At the DFT-PBEsol level, the (010) surface of AlAs₂In₃N₂ [Cm] (7.3 Å thick film) shows an electron affinity χ of 4.58 eV.
According to r²SCAN+D3(BJ), the (100) surface of MgCdSSe [Pmn21] (10.4 Å film) has an electron affinity χ of 3.62 eV.
At the PBEsol+D3(BJ) level, the (10-10) surface of Cs2CaCdI6 [P-3m1] (14.3 Å film) shows an electron affinity χ of 3.03 eV.
At the HSEsol level, a nanosheet of BiSSbTe₂ shows an electron affinity χ of 4.47 eV.
According to DFT-r2SCAN, a nanosheet of O₄PtSn has an electron affinity χ of 5.18 eV.
According to DFT-r2SCAN, the (11-20) surface of Ge2HfTiO6 [R3m] (8.4 Å film) has an electron affinity χ of 2.72 eV.
At the DFT-PBEsol level, the (11-20) surface of LaAuZnAs2 [P3m1] (4.3 Å film) shows an electron affinity χ of 3.03 eV.
According to DFT-HSE06, the (110) surface of PS₃Tl [Immm] (10.2 Å thick film) has an electron affinity χ of 3.35 eV.